HSE06 gives intermetallic Sc4Hf3Zr3Co4 [P-1] a near-Fermi-level density of states (DOS, window half-width ≈ 0.4 eV) of 0.815 states/eV per atom.

MS-B86bl predicts that Li substituting for Be in Be2Hf [P6/mmm] (1 in 24) has a near-Fermi-level density of states (DOS, window half-width ≈ 0.4 eV) of 0.577 states/eV per atom.

PBEsol predicts that a neutral Zn vacancy defect in intermetallic RhZn2Ga [P4/mmm] (32-atom cell) has a near-Fermi-level density of states (DOS, window half-width ≈ 0.4 eV) of 0.401 states/eV per atom.

PBEsol gives lithium strontium iron nitride (LiSr2Fe2N3) [C2/c] a near-Fermi-level density of states (DOS, window half-width ≈ 0.4 eV) of 0.439 states/eV per atom and a largest local spin magnetic moment μ_spin of 1.655 Bohr magnetons.

r²SCAN+D3(BJ) predicts that Al substituting for Sn (site 1 of 3) in Sn3Ge5 [Pmm2] (1 in 12) has a near-Fermi-level density of states (DOS, window half-width ≈ 0.4 eV) of 0.135 states/eV per atom.

SG4 gives Bi substituting for Sc (site 2 of 2) in Sc3Hf2ZrN6 [C2/m] (1 in 12) a near-Fermi-level density of states (DOS, window half-width ≈ 0.4 eV) of 0.239 states/eV per atom.

HSE06 gives a Hg substitutional on Al (8-fold site) in intermetallic BaGa4Al3 [P4/mmm] (1 in 12) a near-Fermi-level density of states (DOS, window half-width ≈ 0.4 eV) of 0.255 states/eV per atom.

BEEF-vdW gives Ti8C5 [R-3m] a near-Fermi-level density of states (DOS, window half-width ≈ 0.4 eV) of 0.525 states/eV per atom.